Calculated properties

Crystal  Symmetry  System  Functional  Remark  Result  lab value
LiF (lithium fluoride)  #194  -  PBEsol+D3  -  calculated direct band gap 7.649 eV  LiF (Fm-3m): band gap = 13.6 eV (direct)
CuAgMnSnSe4  #82  in the unit cell of CuAgHgSnSe4  r2SCAN  -  near-Fermi-level density of states (DOS, window half-width ≈ 0.2 eV) 0.044 states/eV per atom; near-E_F spin polarization 78.65 %; maximum site-projected spin moment 4.480 μB  -
In2Ga2P3As  #115  -  PBEsol  without LO-TO splitting  highest Γ-point phonon frequency 347 cm-1  -
Ba2AuO2F  R-3m  -  r2SCAN  without LO-TO splitting  highest Γ-point phonon frequency 587 cm-1  -